First-principles data

BiSbTe3 [P2/m], Si on Te's site, an ordered alloy, on the 2n site with 1 Sb + 2 Bi neighbours at a mean 3.04 Å
functional: r2SCAN+rVV10
d_NN(Si–Te) at q = 0: 2.69 Å
magnitude of the Si displacement from its lattice site for defect charge 0: 0.28 Å

rhombohedral Bi2Te3 [R-3m], interstitial Si
functional: r2SCAN+rVV10
d_NN(Si–Te) at q = +4: 2.51 Å
d_NN(Si–Te) at q = +2: 2.56 Å